Calculated properties

Calculations on the band of the C-C stretch of CH bonded to two C, Ir and Pt (mixed with the C-C stretch of CH bonded to two C and Pt; bend of CH bonded to two C, Ir and Pt; one mode per cell) at the reacting site after the step Pt(MeCp)Me3 → C9H15Pt* + H* (Pt(MeCp)Me3 dissociates at a C-H bond of the ring's methyl) on Ir(111), with a quarter layer of O in fcc hollows (2×2) (1.0 nm² supercell) with rev-vdW-DF2 (remark: the product may have lower forms) yield an average interatomic distance in the bonds that stretch of 1.489 Å.
With r2SCAN+rVV10, we obtain for the band of the symmetric C-H stretch of CH3 bonded to N (2 modes per cell) at the reacting site before the step O-H* + (O)2Hf(C5H5)(NMe2)* → (O)3Hf(C5H5)* + HNMe2 (earlier: HfCp(NMe2)3 binds at O-H and loses NMe2 as HNMe2, then the grafted group loses NMe2 as HNMe2 to another O-H) on a-SiO₂ with 4.1 surface OH sites per nm² (1.5 nm² supercell) (remark: one small patch, and a learned potential made the glass) an average interatomic distance in the bonds that stretch of 1.099 Å and a Cartesian force constant of the bonded pair projected onto the bond axis of 28.0 eV/Å².
Calculations on the band of the antisymmetric N-H stretch of weakly hydrogen-bonded NH2 bonded to two Hf (2 modes per cell) at the reacting site after the step N-H* + HfCl4 → N-HfCl3* + HCl on aminated monoclinic-phase HfO₂(001) surface with 3.8 nm⁻² bridging NH₂ plus 3.8 nm⁻² bridging OH (1.1 nm² supercell) with r2SCAN+rVV10 (remark: the product may have lower forms) yield an average interatomic distance in the bonds that stretch of 1.016 Å, a Cartesian force constant of the bonded pair projected onto the bond axis of 40.2 eV/Å² and a H···Cl hydrogen-bond length of 2.47 Å.
With PBEsol, we obtain for the band of the C-H stretch of CH bonded to two C and Ru (the lower in wavenumber of 2 such; 3 modes per cell) at the reacting site after the step Ru(chd)(CO)3 → Ru(chd)(CO)2* + CO (chd = 1,3-cyclohexadiene) on hydroxylated α-Al2O3(0001), with 15.3 bridging OH per nm² (1.4 nm² cell) (remark: the product may have lower forms) an average interatomic distance in the bonds that stretch of 1.099 Å.
Calculations on the band of the In-O stretch of OH bonded to Ga and In (mixed with the bend of OH bonded to Ga and In; one mode per cell) at the reacting site before the step O-H* + O-AlCl2* → (O)2AlCl* + HCl (earlier: AlCl3 monomer binds at O-H and loses Cl as HCl) on a-InGaZnO₄ with 6.9 surface OH sites per nm² (1.2 nm² supercell) with r2SCAN+rVV10 (remark: one small patch, and a learned potential made the glass; other bonds also changed, which the equation doesn't show) yield an average interatomic distance in the bonds that stretch of 2.146 Å and a Cartesian force constant of the bonded pair projected onto the bond axis of 7.2 eV/Å².
Calculations on the band of the symmetric C-H stretch of CH3 bonded to three Mo (one mode per cell) at the reacting site before the step Me* → CH2* + H* (earlier: Me is adsorbed alone) on pristine Mo(110) (1.1 nm² supercell) with r2SCAN+rVV10 yield an average interatomic distance in the bonds that stretch of 1.121 Å and a Cartesian force constant of the bonded pair projected onto the bond axis of 23.6 eV/Å².